First-principles data

[r2SCAN+D4] As₄SeS₂ [R-3m, no. 166]: shear modulus = 21 GPa, Young's modulus = 52 GPa